Calculated properties

[PBEsol] Ta₂Mn₃Al (Cmmm, No. 65): E_f = -0.27 eV/atom
[PET-OMAD-S (machine-learned potential)] BaRh3Cd2 (P6/mmm): E_f = -0.06 eV/atom
[PBEsol] Cd5HgS3Te3 (Cm): E_f = -0.43 eV/atom
[SG4] Ga3Al4As4Sb3 (R3m) (remark: doubtful: it includes the strain energy of another functional's geometry): E_f = -0.19 eV/atom
[LDA] InAgSe₂ (P4̄2₁m, No. 113) (remark: doubtful: it includes the strain energy of another functional's geometry): E_f = -0.26 eV/atom; vs observed: InAgSe2 (I-42d): formation enthalpy -241.8 kJ/mol
[LDA] Pb₃Sn₂S₂Te₃ (R3m, No. 160): E_f = -0.46 eV/atom
[PBEsol] ZnIn₃AsTe₄ (P1, No. 1), P1 ordering, 44% unlike pairs: E_f = -0.28 eV/atom
[PBEsol] CsNaOsO₄ (I4̄, No. 82): E_f = -1.34 eV/atom
[PET-OMAD-S (machine-learned potential)] Ca4Cu8SnGeAs6 (I-42m): E_f = -0.50 eV/atom
[r2SCAN] Pb₂Si₆C₇Ge (R3m, No. 160): E_f = 0.46 eV/atom
[MACE-MPA-0 (machine-learned potential)] Pb₃SnS₂Se₂ (Pmm2, No. 25): E_f = -0.52 eV/atom
[LDA] NiAu₂Sn₄ (R3̄m, No. 166) (remark: doubtful: it includes the strain energy of another functional's geometry): E_f = -0.07 eV/atom
[LDA] C22H24S4 (P-1) (remark: doubtful: it includes the strain energy of another functional's geometry): E_f = -0.07 eV/atom
[r2SCAN] PbZn4S2Te3 (Cm): E_f = -0.59 eV/atom
[PET-OMat-S (machine-learned potential)] Ta3Fe2Au (P4/mmm): E_f = -0.10 eV/atom
[SevenNet-l3i5 (machine-learned potential)] Sc4As3S (Cmmm): E_f = -1.51 eV/atom
[r2SCAN+D3(BJ)] C₇H₇NO₃S (P1̄, No. 2): E_f = -0.18 eV/atom
[RPA@r2SCAN] Ti2TaAl3 (Cmmm): E_f = -0.36 eV/atom
[rSCAN] In₂Al₆P₅As₃ (P3m1, No. 156) (remark: doubtful: it includes the strain energy of another functional's geometry): E_f = -0.60 eV/atom
[LDA] Sn₃Si₃N₈ (Pm, No. 6) (remark: doubtful: it includes the strain energy of another functional's geometry): E_f = -0.62 eV/atom
[SCAN+rVV10] Ag₂Sn₃PbAs₆ (P1, No. 1) (remark: doubtful: it includes the strain energy of another functional's geometry): E_f = 0.05 eV/atom
[PET-OMat-S (machine-learned potential)] VSn₂S₄Se₂ (P3̄m1, No. 164) (remark: doubtful: it includes the strain energy of another functional's geometry): E_f = -0.41 eV/atom
[PBEsol] MgCd2Zn3S6 (P3m1), P3m1 order with 21% unlike pairs: E_f = -0.82 eV/atom
[PBEsol+D3(BJ)] RbK5P2 (P3m1): E_f = -0.28 eV/atom